[HSE06@PBE] Zn2STe in R3m, -1.5% uniaxial strain along [0001], other dimensions held: theoretical band gap = 1.18 eV; vs measured: unstrained ZnS0.5Te0.5 (alloy): band gap 2.36 eV